First-principles data

Formula; Case; Functional; Remark; Electromechanical coupling kt² [%]
w-ZnO:Mg with Mg at 33.3% of cation sites; relaxed lattice parameters and positions (zero stress), one Zn32Mg16O48 SQS, no configurational averaging; r²SCAN; not checked against measurements; 11.7
wurtzite GaN with Zr on 18.8% of the cation sites and compensating vacancies on 6.25% of the cation sites; stress-free, one quasi-random Ga36Zr9N48 cell; LDA; not checked against measurements; 1.5
wurtzite Al0.67Sc0.33N with As on 4.17% of the anion sites; stress-free, one quasi-random Al32Sc16N46As2 cell; r2SCAN+rVV10; this method missed its lab check; 13.1
Ca/Si co-substituted wurtzite GaN with cation-site fractions of 4.17% Ca and 4.17% Si; relaxed lattice parameters and positions (zero stress), one Ga44Ca2Si2N48 SQS, no configurational averaging; r2SCAN+rVV10; not checked against measurements; 1.8